Calculated properties

formula, symmetry, functional, cell volume per atom [Å³/atom]
SmRhBi, P-62m, DFT-r2SCAN, 22.9